compound	case	theory	remark	base-10 logarithm of the reverse rate constant (s⁻¹) including zero-point energy at 125 °C	base-10 logarithm of the reverse rate constant (s⁻¹) including zero-point energy at 400 °C
a Ge dangling bond (backed by three Ge) near the interface of Al2O3 on Ge(001)	0.7 Å into the Ge from interface 1, the upper (001) face of Ge against Al2O3, total charge 0, reaction: Ge-H → bare Ge + H on a nearby anion	r2SCAN + transition-state theory with a kT/h prefactor	one path at one site in one model; not checked against measurements	-0.8	5.1
ordinary C-O bond near the interface of SiO2 with 4H-SiC(1-100)	0.4 Å into the amorphous SiO2 from interface 1, total charge 0, reaction: C-O + H2O → C-OH + H-O	HSE06 + transition-state theory with a kT/h prefactor	one path at one site in one model; may include a change elsewhere in the stack; more than one step, with one saddle converged; the products have a lower arrangement; not checked against measurements	-6.5	1.6
Ge dangling bond with mixed back-bonding (two Si, one Ge) near SiO2-covered relaxed Si0.5Ge0.5(001)	0.5 Å into the Si0.5Ge0.5 from interface 2, total charge 0, reaction: Ge-H + H2O → Ge-OH + H2	r2SCAN + transition-state theory with a kT/h prefactor	one path at one site in one model; the products have a lower arrangement; not checked against measurements	0.1	5.6
regular Si-O bond near the interface of HfO2/nitrided SiO2 on Si(001)	1.4 Å into the amorphous SiO2 from interface 2, the first interface of SiO2 with HfO2, total charge 0, reaction: Si-O + H2 → Si-H + H-O	r2SCAN+rVV10 + transition-state theory with a kT/h prefactor	one path at one site in one model; an end point may not be fully relaxed; not checked against measurements	7.6	10.0
O vacancy near the interface of a SiO2 layer on the polar faces of Al0.25Ga0.75N	5.9 Å into the amorphous SiO2 from interface 1, the metal face, (0001), of Al0.25Ga0.75N against SiO2, total charge 0, reaction: among the atoms of Si-Si + H2, a step that breaks H-H and forms Si-H and Si-H	HISS + transition-state theory with a kT/h prefactor	one path at one site in one model; a more direct path may be much lower; may include a change elsewhere in the stack; not checked against measurements	-47.5	-22.6
V_N near the interface of coherently strained Al0.25Ga0.75N on GaN(0001)	4.2 Å into the GaN from interface 1, the Ga face, (0001), of GaN against Al0.25Ga0.75N, total charge +2, reaction: H in the N vacancy → the vacancy + H on a nearby anion	r2SCAN + transition-state theory with a kT/h prefactor	one path at one site in one model; the products have a lower arrangement; not checked against measurements	5.2	8.6
a Si dangling bond (backed by three Si) near the interface of Al2O3 on Si(001)	0.9 Å into the Si from interface 1, the upper (001) face of Si against Al2O3, total charge 0, reaction: Si-H + NH3 → Si-NH2 + H2	r2SCAN + transition-state theory with a kT/h prefactor	one path at one site in one model; an end point may not be fully relaxed; more than one step, with one saddle converged; not checked against measurements	-5.7	2.1